Calculated properties

When the reaction O-H* + GeH4 → O-GeH3* + H2 (first ligand exchange) on α-cristobalite SiO2(101) with 4.9 single silanols per nm² (1.63 nm² cell) is calculated with transition-state theory on HSE06-D3(BJ)//r2SCAN+rVV10 with a CCSD(T) cluster correction (remark: r2SCAN+rVV10 missed its lab check on barriers), the log10 k for the surface reaction of the adsorbed reactant (k in s⁻¹, 300 °C) is -7.2 and the log10 k for the surface reaction of the adsorbed reactant (k in s⁻¹, 400 °C) is -4.4.

We ran r2SCAN molecular dynamics on the recoil ejection of H from the surface of amorphous HfO2 bearing 6.7 surface OH per nm² (PKA: outermost H with 1 H–O bond to the surface, E_PKA = 6.176 eV, direction: outward normal, cell: 1.19 nm², temperature: 0 K, one trajectory) (remark: a learned potential made the glass) and found that its upward displacement of the H atom at 1.64 fs is 0.53 Å, its upward displacement of the H atom at 3.75 fs is 1.03 Å, its upward displacement of the H atom at 7.9 fs is 1.55 Å and its upward displacement of the H atom at 17.21 fs is 2.01 Å.